Simulation summary

Compound	Case	Method	Result
MoF6(ads) on bare monoclinic-phase WO3(001)	coverage 0.92 per nm², intact	r2SCAN+rVV10	shortest adsorbate–surface F–W distance 2.40 Å; largest Δd(Mo-F) on adsorption 0.061 Å
HF on W(110) bearing a (2×1) half layer of O at threefold sites	coverage 0.88 per nm², intact	r2SCAN+rVV10	shortest adsorbate–surface F–W distance 2.41 Å; shortest F-H···O hydrogen bond length, from adsorbate H to acceptor O 1.57 Å; largest Δd(F-H) on adsorption 0.052 Å